{"formula": "reaction SiClN(CH3)2* → N(CH3)2* + SiCl* on Ru/Si-terminated CsCl-type RuSi(110)", "xc": "rev-vdW-DF2", "N–Si distance in the transition state, breaking bond [Å]": 3.16, "imaginary frequency of the transition state (magnitude, rigid slab) [cm^-1]": 45, "q_ads(TS), net Bader charge [e]": -0.29, "ΔZPE‡ (forward) [eV]": -0.05}
{"formula": "reaction SiN(C(CH3)(NCH3))(CH3)* → Me-amd* + Si* on Si-terminated NiSi2(111)", "case": "Me-amd: N,N'-dimethylacetamidinate", "xc": "rev-vdW-DF2", "N–Si distance in the transition state, breaking bond [Å]": 2.32, "imaginary frequency of the transition state (magnitude, rigid slab) [cm^-1]": 101, "q_ads(TS), net Bader charge [e]": -0.37, "ΔZPE‡ (forward) [eV]": -0.08}